Calculated properties

Task: estimate the r²SCAN+D3(BJ) result for orthorhombic ordered In0.8Ga0.2As0.8Sb0.2 (Imm2, orthorhombic).
Answer: E_f -0.3 eV atom⁻¹

Task: estimate the r²SCAN+D3(BJ)-ATM result for a (110)-oriented tetragonal AgRuTi4 surface (P4/mmm, tetragonal) (thickness t = 6.4 Å).
Answer: WF 4.1 eV

Task: estimate the HSE12s result for a (100)-oriented monoclinic AsBa2HgSb surface (P21/m, monoclinic) (thickness t = 15.3 Å).
Answer: computed VBM–CBM gap 0.8 eV

Q: What does HSEsol give for a (001)-oriented orthorhombic AuSn surface (Pnma, orthorhombic) (thickness t = 8.3 Å)?
A: The WF is 4.5 eV.

Task: estimate the BEEF-vdW result for a (001)-oriented orthorhombic MgPdY surface (Pnma, orthorhombic) (thickness t = 17.1 Å).
Answer: WF 3.3 eV

Task: estimate the PBEsol result for the (100) surface of LuFe4Ge2 (P42/mnm) (7.0 Å film).
Answer: net magnetization 0.7 μB per atom

Task: estimate the HSE06 result for a Vac_Ga (q = 0) center (next to 2 As and 2 Sb) in monoclinic As2Ga6PSb3 (Cm, monoclinic) (36-atom supercell, referenced to the pure elements) (remark: doubtful: it includes the strain energy of another functional's geometry).
Answer: formation enthalpy 3.2 eV

Q: What does LDA give for monoclinic Mg5SSe5Sr (Cm, monoclinic) (remark: doubtful: it includes the strain energy of another functional's geometry)?
A: The energy relative to the composition-weighted average of SrMg5Se6 and SrMg5S6 in their C2/m forms is 5.494 meV/atom.

In experiments on Ge0.6Si0.4 (alloy, amorphous), the optical gap is 1.41 eV (film, hydrogenated alloy).
Q: What does HSE06 give for tetragonal ordered Ge0.6Si0.4 (I41/amd, tetragonal)?
A: The computed largest energy gap near the Fermi level is 0.954 eV and the computed HOMO-LUMO gap is 0.954 eV.

Task: estimate the HISS result for a Vac_O (q = 0) center in hexagonal AgCuO2 (P63/mmc, hexagonal) (periodic cell with 32 atoms).
Answer: total spin moment m_s of the cell 14 μB and largest atomic spin magnetic moment 1.108 μB

When AlGdO3 (Pnma) is measured, the ordered moment is 6.1 μB (for Gd, below 0.83 of the Néel temperature, neutron diffraction).
Q: What does PBEsol give for orthorhombic AlGdO3?
A: The largest atomic spin magnetic moment is 6.864 μB.

Task: estimate the vdW-DF2 result for an Au_Mg center in tetragonal HfMgN2 (I41/amd, tetragonal) (1/8 substitution) (remark: doubtful: it includes the strain energy of another functional's geometry).
Answer: substitution energy E_sub 5.7 eV

Task: estimate the HSE06 result for a (10-11)-oriented trigonal F6Mg2Pb surface (P-31m, trigonal) (thickness t = 10.3 Å).
Answer: EA 2.1 eV

Task: estimate the PBEsol result for a (001)-oriented monoclinic BaSe3Si surface (C2/m, monoclinic) (thickness t = 21.3 Å).
Answer: ionisation energy 4.9 eV

Q: What does PBEsol give for a (110)-oriented tetragonal Ag2Cu surface (P4/nmm, tetragonal) (thickness t = 8.0 Å)?
A: The WF is 4.6 eV.

Q: What does r²SCAN give for orthorhombic AlC3Nb6Si2 (Cmcm, orthorhombic) (remark: doubtful: the average over energy may be far from the value at the Fermi level itself, and can even change the other way)?
A: The density of electronic states g(E) within roughly 0.4 eV on either side of the Fermi level is 0.377 states/eV per atom.

Task: estimate the PBEsol result for a Cu_Ag center in orthorhombic AgSn5 (Fmmm, orthorhombic) (1/4 substitution).
Answer: lattice parameter a 9.398 Å, b-axis lattice constant 9.400 Å, c-axis length 13.89 Å, ⟨d_NN⟩ (dopant site, 8-fold coordination) 2.795 Å and relative change in volume per atom -0.805 %

Q: What does r²SCAN+SOC give for an As_Sb center (5-fold site) in orthorhombic AgLa2Pd4Sb3 (C222, orthorhombic) (1/9 substitution) (remark: doubtful: it includes the strain energy of another functional's geometry)?
A: The substitution energy E_sub is -0.1 eV.

Task: estimate the r²SCAN result for a Vac_Ga (q = 0) center in a sheet of AlGaSe3 (periodic cell with 30 atoms) (remark: doubtful).
Answer: EA 5.4 eV

Task: estimate the B1WC result for monoclinic CsNa2SSe3Ta (Cm, monoclinic) (remark: doubtful: it includes the strain energy of another functional's geometry).
Answer: energy relative to the composition-weighted average of CsNa2TaS4 and CsNa2TaSe4 in their I-42m forms -1.107 meV/atom

Q: What does r²SCAN give for P substituting for O (site 4 of 4) in NaI3O8 (P-4) (3.12% P)?
A: The total spin moment m_s of the cell is 1 μB and the largest atomic spin magnetic moment is 0.530 μB.

Task: estimate the PBEsol result for a (001)-oriented monoclinic Ga4O8Si surface (C2/m, monoclinic) (thickness t = 22.6 Å).
Answer: γ_surf 1.5 J/m²

Task: estimate the HSE06 result for monoclinic Ba5O5SSr (Cm, monoclinic) (remark: doubtful).
Answer: direction-averaged hole mass m_h (harmonic mean) 1.225 m0

Q: What does PBEsol give for a Vac_Au (q = 0) center in tetragonal Al4AuPt (P4/mmm, tetragonal) (periodic cell with 24 atoms)?
A: The density of electronic states g(E) within roughly 0.4 eV on either side of the Fermi level is 0.395 states/eV per atom.